{"compound": "CoPtGe2", "space_group": "P21/m", "system": "Au substituting for Co, 1 in 8", "method": "HSE06", "substitutional energy [eV]": 0.8}
{"compound": "Sc2NbSi2", "space_group": "P4/mbm", "system": "Hf substituting for Nb, 1 in 6", "method": "r²SCAN", "substitutional energy [eV]": -0.1}
{"compound": "LaRuSbO6", "space_group": "P312", "system": "Bi substituting for Ru, 1 in 6", "method": "GGA-PBEsol", "substitutional energy [eV]": 0.2}
{"compound": "Ca2BiSbO6", "space_group": "R3", "system": "Sn substituting for Bi, 1 in 4", "method": "PET-OMat-S (machine-learned potential)", "substitutional energy [eV]": -0.1}
{"compound": "CsMg2Zn2As3", "space_group": "P-4m2", "system": "Ba substituting for Cs, 1 in 4", "method": "r²SCAN", "substitutional energy [eV]": -0.1}
{"compound": "Co3Si", "space_group": "P63/mmc", "system": "Ag substituting for Si, 1 in 6", "method": "r²SCAN", "substitutional energy [eV]": 0.8}
{"compound": "γ-Mg2GeO4", "system": "Bi substituting for Ge, 1 in 8", "method": "MACE-MPA-0+D3(BJ) (machine-learned potential)", "substitutional energy [eV]": 2.4}
{"compound": "Y2Ir2O7", "space_group": "Fd-3m", "system": "P substituting for O (next to 2 Ir), 1 in 28", "method": "HSE06", "remark": "doubtful: the run may have ended in a false, metastable or unconverged electronic or spin state", "substitutional energy [eV]": 4.0}
{"compound": "Hg3ZnSTe3", "space_group": "R3m", "system": "In substituting for Zn, 1 in 4", "method": "HSE06", "remark": "doubtful: it includes the strain energy of another functional's geometry", "substitutional energy [eV]": 0.8}
{"compound": "RuO2", "space_group": "Pa-3", "system": "N substituting for O, 1 in 32", "method": "r²SCAN", "substitutional energy [eV]": 2.7}
{"compound": "Ta2Nb2Mn", "space_group": "I4/mmm", "system": "Sc substituting for Ta, 1 in 10", "method": "r²SCAN", "substitutional energy [eV]": 0.8}
{"compound": "AgHg2AlTe4", "space_group": "I-42m", "system": "Pb substituting for Ag, 1 in 4", "method": "HSE06", "remark": "doubtful: it includes the strain energy of another functional's geometry", "substitutional energy [eV]": 1.3}